Be5MgS2Te4 [No. 156]
functional: r²SCAN
direction-averaged hole mass mh (harmonic mean): 0.449 mₑ